Simulation summary

Within PET-MAD-S 1.6 (machine-learned potential), ScPd$_6$Sn$_2$ [#189] (remark: without LO-TO splitting) is found to have a highest phonon wavenumber at q = 0 (without LO–TO splitting) of 245 1/cm.
LaClAt$_2$ [#160] (+3% biaxial strain in (0001), no Poisson relaxation) was studied in N12-SX, where its calculated direct band gap equals 2.956 eV and its hole conductivity effective mass (directional harmonic mean) equals 0.573 mₑ.